Calculated properties

HISS run on HfO2 in Pca21, orthorhombic, substitutional La on the Hf site, μ_tot(q = +2) = 3 μB, μ_tot(q = +1) = 2 μB (remark: the same atoms are lower as another defect; the spin is unsure; the carrier changes its orbital on the way; from an extrapolated curve; such barriers missed their lab check, and real ones can be far lower) finished: classical hole capture barrier at charge +1 from the configuration coordinate diagram = 0.06 eV